Computed values

β-Si₃N₄(0001) surface with 6.0 NH₂ and 6.0 NH groups per nm², N atom (in C8H20N3W; bonded to 2 H and W) of the adsorbed product of the step N-W(NtBu)2(NMe2)* + NH3 → N-W(NtBu)2(NH2)* + HNMe2 (earlier: W(NtBu)2(NMe2)2 binds at N-H and loses NMe2 as HNMe2), adsorption density 0.67 nm⁻² by PBEsol ΔSCF on r2SCAN+rVV10 geometries (remark: its lab check passed, but had no case like this; the product may have lower forms) → N 1s BE (vs. E_vac of the adsorbate-free surface, one-point calibration to experiment) 402.61 eV, XPS chemical shift of N 1s from the substrate component 2.06 eV
wurtzite aluminum nitride, Be-Mg pair (Be_{Al}–Mg_{Al}), charge 0, spin 1, about C1 symmetry, nucleus: Al with 4 N at 1.87 to 1.92 Å, 3.79 Å from the atom with the most spin by r2SCAN on HSE06 geometries (remark: the isotropic part lacks core polarization) → ²⁷Al isotropic hyperfine coupling constant -13.3 MHz, axial part b of the aluminum-27 hyperfine interaction (A∥ = A_iso + 2b) 0.89 MHz
Al-site Mn at the commensurate NiAl(110)/TaN(0001) heterointerface, with TaN in the WC structure type and Ta-terminated, 1 solute per 1.51 nm², 13:20 surface unit cell match, twist angle 16.1°, TaN strain 1.5% and -0.6% by PBEsol (remark: the same calculation in r2SCAN missed its lab check; an idealized interface, with no sites tried inside the TaN; the conductor would break within itself first) → change in ideal work of separation per segregant atom, Rice-Wang thermodynamic model, segregant on the TaN fracture surface (negative if embrittling) 2.55 eV
HfOF₂ (amorphous), reaction Hf* + 4 F* + 2 Zn(C2H5)2(g) → Hf vacancy + HfF2(C2H5)2(g) + 2 ZnF(C2H5)(g) at a top Hf atom (originally bonded to 6 F), cell area 1.39 nm² by r2SCAN+rVV10 (remark: this method missed its lab check on which materials etch; one site of one small amorphous model) → energy change of the overall reaction per etched atom 5.17 eV
gallium(III) arsenide (GaAs) (space group F-43m), substitutional Cu on the Ga site at the As-core undissociated 60° dislocation, Burgers vector 1/2⟨110⟩, line along ⟨110⟩, glide plane (111), core structure: glide set, with a 5/7 ring and a single period, one defect per 16.0 Å of line by HSE06 on r2SCAN geometries (remark: not checked against measurements) → thermodynamically stable defect charge state at the core, midgap Fermi level 0.00 e, most stable charge state in the bulk with the Fermi level at mid-gap -2 e, ε(+2/0) − E_VBM,bulk at the core 0.29 eV, ε(0/-2) − E_VBM,bulk at the core 0.88 eV, bulk defect level (0/-1) above Ev 0.12 eV, bulk defect level (-1/-2) above Ev 0.49 eV
O-site N with added H close to the a-Al₂O₃/a-InGa₃Zn₂O₈ interface, a-InGa₃Zn₂O₈ side of interface 1, d = 6.3 Å by HSE06 (remark: one site in one model; the passivant doesn't stay bonded at the defect; includes a wider rearrangement of the stack; an unsure charge correction; this method missed its lab check) → E(+6/+5) − EV, with EV of amorphous InGa₃Zn₂O₈ 1.64 eV
alpha-cristobalite SiO₂ (101) surface carrying 4.9 × 10¹⁴ single silanols/cm², band of the O-H stretch of hydrogen-bonded OH bonded to Hf and Si (one mode per cell) at the reacting site before the step O-HfCl3* + MeNH2 → O-HfCl2(NHMe)* + HCl (earlier: HfCl4 binds at O-H and loses Cl as HCl), simulation cell of 1.6 nm² by r2SCAN+rVV10 (remark: not checked against measurements) → IIR per cell (E ⊥ surface) 0.1 km/mol
Ge adatom on Al(100) by PBEsol (remark: not checked against measurements) → ΔE_ads from the free atom (negative = exothermic) -4.488 eV